Computed values

r2SCAN run on Ge vacancy near the interface of HfO2/SiO2 on Si0.75Ge0.25(001) pseudomorphically strained to Si, 4.5 Å into the Si0.75Ge0.25 from interface 4, the lower (001) face of Si0.75Ge0.25 against SiO2, at a site bonded to 1 Ge + 3 Si (remark: one site in one model; a nearby site is lower; a lower state of another sort isn't counted; not converged with the cell's size; the same calculation in HSE06 missed its lab check) finished: thermodynamic charge transition level ε(0/-1) referenced to the Si0.75Ge0.25 valence band maximum = 0.21 eV, thermodynamic charge transition level ε(-1/-2) referenced to the Si0.75Ge0.25 valence band maximum = 0.43 eV
HSE06 on r²SCAN geometries run on amorphous Ga-Zn-O with Ga:Zn = 1:1, O atom (bonded to 2 Ga and 1 Zn; 2.86 Å from the defect) at interstitial H (charge -1; as H on metal; nearest metals Zn at 1.7 Å, Zn at 1.8 Å, Ga at 3.0 Å, Ga at 3.1 Å and Ga at 3.1 Å) (remark: such values missed their lab check; a learned potential made the glass; usually not the lowest form at this charge) finished: ¹⁷O quadrupole coupling constant (C_Q) = 5.62 MHz
HSE06 ΔSCF on r²SCAN+rVV10 geometries run on a-Al2O3 functionalized with OH at 7.2 groups/nm², surface O atom (bonded to 2 Al, and to In of the adsorbate; 2.2 Å below the adsorbate-free surface's top heavy atom) beside the adsorbed product of the step O-H* + InMe3 → O-InMe2* + CH4, coverage 0.90 per nm² (remark: its lab check passed, but had no case like this; one small patch, and a learned potential made the glass; the surface is metastable, as it has a lower form; the product may have lower forms) finished: BE(O 1s) relative to E_vac of the surface prior to adsorption (single-line experimental calibration) = 536.02 eV, O 1s binding energy shift relative to the substrate peak = 0.03 eV
CCSD(T)//ωB97X-D3(BJ) run on the gas-phase dissociative ionization e⁻ + Sc(tBu)Cl2 → ScCl2 + tBu⁺ + 2 e⁻ (remark: not checked against measurements) finished: thermochemical threshold Eth(0 K) = 9.86 eV
ωB97M(2) with measured sublimation enthalpies and rev-vdW-DF2's formation energy of the solid run on reaction Ni(iPr-dad)2(g) + Al(CH3CH(CH2)CH3)3(g) → NiAl(s) + 2 iPr-dad(g) + 3 CH3C(CH2)CH3(g) + 3/2 H2(g), iPr-dad: 1,4-diisopropyl-1,4-diazabutadiene (remark: the same calculation in ωB97M-V missed its lab check) finished: ΔH_rxn(298 K) = 1.29 eV
r²SCAN ΔSCF on r²SCAN+rVV10 geometries run on bare AlN(10-10), N atom (in C4H12N2Sn; bonded to 2 C and Sn, and to Al of the surface) of reacted Sn(NMe2)4 (split into C4H12N2Sn (on Al and N), C2H6N (on Al and N) and C2H6N (on Al)), coverage 0.59 per nm² (remark: its lab check passed, but had no case like this; other products may be lower) finished: BE(N 1s) relative to E_vac of the surface prior to adsorption (single-line experimental calibration) = 402.81 eV, N 1s binding energy shift relative to the substrate peak = 1.70 eV, N 1s XPS shift due to initial-state effects, measured from the substrate's own peak = 1.32 eV, final-state (screening) contribution to the N 1s binding energy shift from the substrate line = 0.38 eV
r²SCAN molecular dynamics run on bare (100) face of W, one impact of a neutral 25 eV He atom, incident along the normal, on a line that passes 0.55 Å from W at the top and 1.49 Å from W 1.5 Å below the top, slab at 0 K, depths below the host's highest atom, negative above it (remark: one trajectory, not a mean) finished: nearest-neighbor distance of the projectile at t = 0.4 fs = 3.52 Å, nearest-neighbor distance of the projectile at t = 2.2 fs = 2.88 Å, nearest-neighbor distance of the projectile at t = 4.1 fs = 2.24 Å, nearest-neighbor distance of the projectile at t = 6 fs = 1.62 Å, nearest-neighbor distance of the projectile at t = 8.5 fs = 1.04 Å, nearest-neighbor distance of the projectile at t = 11.1 fs = 1.55 Å
HSE06 (partly with r²SCAN force constants) + T-matrix run on periclase (magnesium oxide), Nb_Mg center, charge +3 (remark: not checked against measurements; the defect's scattering is probably a little low; a charged defect's resonance can depend on the cell's size) finished: lowest resonant phonon-scattering frequency, sharp or broad, from the scattering phase shifts = 5.1 THz